DFT results

SbClF3 (Pm) by r²SCAN+rVV10 -> conduction-band density-of-states effective mass 1.2 m₀, effective density of states in the conduction band at 300 K 3.2e+19 cm⁻³, gap to the next-higher conduction band 2.23 eV, effective mass of holes 1.5 m₀, density-of-states mass m_d* for holes 3.2 m₀, N_v at 300 K 1.4e+20 cm⁻³
spurrite (Ca5Si2O11C) by r2SCAN meta-GGA -> conduction-band density-of-states effective mass 0.66 m₀, effective density of states in the conduction band at 300 K 1.4e+19 cm⁻³, gap to the next-higher conduction band 0.09 eV, effective mass of holes 4.2 m₀, density-of-states mass m_d* for holes 9.2 m₀, N_v at 300 K 7e+20 cm⁻³
AlScO3 (R-3) by r2SCAN meta-GGA -> conduction-band density-of-states effective mass 11 m₀, effective density of states in the conduction band at 300 K 9.3e+20 cm⁻³, gap to the next-higher conduction band 0.07 eV, effective mass of holes 3.9 m₀, density-of-states mass m_d* for holes 14 m₀, N_v at 300 K 1.3e+21 cm⁻³
C16H28N2NiO10S4 (P-1) by r²SCAN+rVV10 -> conduction-band density-of-states effective mass 2.7 m₀, effective density of states in the conduction band at 300 K 1.1e+20 cm⁻³, gap to the next-higher conduction band 0.84 eV, effective mass of holes 23 m₀, density-of-states mass m_d* for holes 12 m₀, N_v at 300 K 1.1e+21 cm⁻³
Nb2SrS4 (Pbcm) by r2SCAN meta-GGA -> conduction-band density-of-states effective mass 1.7 m₀, effective density of states in the conduction band at 300 K 5.5e+19 cm⁻³, gap to the next-higher conduction band 0.00 eV, effective mass of holes 0.60 m₀, density-of-states mass m_d* for holes 0.61 m₀, N_v at 300 K 1.2e+19 cm⁻³
SnMg2Tl3F9 (P-3m1) by r2SCAN meta-GGA -> conduction-band density-of-states effective mass 2.6 m₀, effective density of states in the conduction band at 300 K 1.1e+20 cm⁻³, gap to the next-higher conduction band 0.00 eV, effective mass of holes 11 m₀, density-of-states mass m_d* for holes 11 m₀, N_v at 300 K 8.7e+20 cm⁻³
AgK2SbCl6 (P-1) by r²SCAN+rVV10 -> conduction-band density-of-states effective mass 0.91 m₀, effective density of states in the conduction band at 300 K 2.2e+19 cm⁻³, gap to the next-higher conduction band 1.19 eV, effective mass of holes 0.52 m₀, density-of-states mass m_d* for holes 0.69 m₀, N_v at 300 K 1.4e+19 cm⁻³
YAg2KBr6 (R3) by r²SCAN+rVV10 -> conduction-band density-of-states effective mass 0.37 m₀, effective density of states in the conduction band at 300 K 5.7e+18 cm⁻³, gap to the next-higher conduction band 0.89 eV, effective mass of holes 1.3 m₀, density-of-states mass m_d* for holes 6.4 m₀, N_v at 300 K 4e+20 cm⁻³
CoCaF4 (I41/a) by r²SCAN+U -> conduction-band density-of-states effective mass 48 m₀, effective density of states in the conduction band at 300 K 8.5e+21 cm⁻³, energy separation to the next conduction band of the same spin 0.00 eV, density-of-states mass m_d* for holes 45 m₀, N_v at 300 K 7.6e+21 cm⁻³, VB1–VB2 splitting in the spin channel of the VBM 0.09 eV
Sn3PtS8 (R-3m) by r²SCAN+rVV10 -> conduction-band density-of-states effective mass 0.99 m₀, effective density of states in the conduction band at 300 K 2.5e+19 cm⁻³, gap to the next-higher conduction band 1.19 eV, effective mass of holes 1.2 m₀, density-of-states mass m_d* for holes 1.3 m₀, N_v at 300 K 3.9e+19 cm⁻³
ReMoNa2O6 (P21/c) by r²SCAN+U -> conduction-band density-of-states effective mass 5.2 m₀, effective density of states in the conduction band at 300 K 3e+20 cm⁻³, energy separation to the next conduction band of the same spin 0.00 eV, effective mass of holes 1.6 m₀, density-of-states mass m_d* for holes 7.4 m₀, N_v at 300 K 5.1e+20 cm⁻³
RuKCl6 (R-3) by r²SCAN+rVV10 -> conduction-band density-of-states effective mass 8.0 m₀, effective density of states in the conduction band at 300 K 5.6e+20 cm⁻³, energy separation to the next conduction band of the same spin 0.00 eV, effective mass of holes 4.5 m₀, density-of-states mass m_d* for holes 11 m₀, N_v at 300 K 9e+20 cm⁻³
Cs3Tl3CuBr8 (C2/m) by r²SCAN+rVV10 -> conduction-band density-of-states effective mass 8.3 m₀, effective density of states in the conduction band at 300 K 6e+20 cm⁻³, energy separation to the next conduction band of the same spin 2.77 eV, effective mass of holes 1.6 m₀, density-of-states mass m_d* for holes 1.7 m₀, N_v at 300 K 5.8e+19 cm⁻³
CeTlNa2Br6 (R3) by r²SCAN+U -> conduction-band density-of-states effective mass 34 m₀, effective density of states in the conduction band at 300 K 5e+21 cm⁻³, energy separation to the next conduction band of the same spin 0.00 eV, E_CBM(opposite spin) − E_CBM 0.85 eV, density-of-states mass m_d* for holes 23 m₀, N_v at 300 K 2.7e+21 cm⁻³
Ga2BaO4 (Ama2) by r2SCAN meta-GGA -> conduction-band density-of-states effective mass 0.39 m₀, effective density of states in the conduction band at 300 K 6.1e+18 cm⁻³, gap to the next-higher conduction band 1.79 eV, effective mass of holes 3.1 m₀, density-of-states mass m_d* for holes 4.4 m₀, N_v at 300 K 2.3e+20 cm⁻³
ZnIrCsH6 (P312) by r2SCAN meta-GGA -> conduction-band density-of-states effective mass 3.4 m₀, effective density of states in the conduction band at 300 K 1.6e+20 cm⁻³, gap to the next-higher conduction band 1.60 eV, effective mass of holes 1.5 m₀, density-of-states mass m_d* for holes 2.1 m₀, N_v at 300 K 7.7e+19 cm⁻³
InZnON (Pmc21) by r2SCAN meta-GGA -> conduction-band density-of-states effective mass 0.063 m₀, effective density of states in the conduction band at 300 K 3.9e+17 cm⁻³, gap to the next-higher conduction band 2.81 eV, effective mass of holes 0.92 m₀, density-of-states mass m_d* for holes 3.3 m₀, N_v at 300 K 1.5e+20 cm⁻³
PuScK2S4 (P2/m) by r²SCAN+rVV10 -> conduction-band density-of-states effective mass 14 m₀, effective density of states in the conduction band at 300 K 1.3e+21 cm⁻³, energy separation to the next conduction band of the same spin 0.04 eV, effective mass of holes 22 m₀, density-of-states mass m_d* for holes 8.8 m₀, N_v at 300 K 6.5e+20 cm⁻³
C13H11FO4 (P-1) by r²SCAN+rVV10 -> conduction-band density-of-states effective mass 7.1 m₀, effective density of states in the conduction band at 300 K 4.7e+20 cm⁻³, gap to the next-higher conduction band 0.04 eV, effective mass of holes 47 m₀, density-of-states mass m_d* for holes 20 m₀, N_v at 300 K 2.3e+21 cm⁻³
Ti3V2SbP6O24 (R3) by r²SCAN+U -> conduction-band density-of-states effective mass 21 m₀, effective density of states in the conduction band at 300 K 2.4e+21 cm⁻³, energy separation to the next conduction band of the same spin 0.03 eV, E_CBM(opposite spin) − E_CBM 0.04 eV, density-of-states mass m_d* for holes 22 m₀, N_v at 300 K 2.7e+21 cm⁻³
MnYF5 (C2/c) by r²SCAN+U -> conduction-band density-of-states effective mass 0.64 m₀, effective density of states in the conduction band at 300 K 1.3e+19 cm⁻³, energy separation to the next conduction band of the same spin 1.11 eV, density-of-states mass m_d* for holes 27 m₀, N_v at 300 K 3.5e+21 cm⁻³, VB1–VB2 splitting in the spin channel of the VBM 0.54 eV
NaScPo2 (R-3m) by r²SCAN+rVV10 -> conduction-band density-of-states effective mass 2.1 m₀, effective density of states in the conduction band at 300 K 7.6e+19 cm⁻³, gap to the next-higher conduction band 0.96 eV, effective mass of holes 0.34 m₀, density-of-states mass m_d* for holes 0.80 m₀, N_v at 300 K 1.8e+19 cm⁻³
Mn3HgO7 (R-3) by r²SCAN+U -> conduction-band density-of-states effective mass 3.3 m₀, effective density of states in the conduction band at 300 K 1.5e+20 cm⁻³, energy separation to the next conduction band of the same spin 0.11 eV, E_CBM(opposite spin) − E_CBM 0.78 eV, effective mass of holes 10 m₀, density-of-states mass m_d* for holes 11 m₀
V2FeNaO7 (C2) by r²SCAN+U -> conduction-band density-of-states effective mass 9.7 m₀, effective density of states in the conduction band at 300 K 7.6e+20 cm⁻³, energy separation to the next conduction band of the same spin 0.00 eV, effective mass of holes 13 m₀, density-of-states mass m_d* for holes 12 m₀, N_v at 300 K 9.8e+20 cm⁻³